r2SCAN meta-GGA predicts that Be1 Hf2 Ni1 (space group Amm2) has a density of 11.19 g/cm³, a cohesive energy of 5.57 eV/atom and a states at Fermi level of 1.048 per eV per atom.
r2SCAN+rVV10 predicts that Hg1 Xe1 (space group Pm-3m) has a volume of 46.2 Å³/atom.
DFT (PBE) predicts that silver oxide (Ag₂O) (space group Immm) has a calculated band gap of 0.00 eV. In the lab, Ag2O (Pn-3m) shows a band gap of 1.2 eV.
HSE06 hybrid DFT predicts that Bi1 Cl6 Lu1 (space group C2) has a calculated least direct gap of 5.05 eV.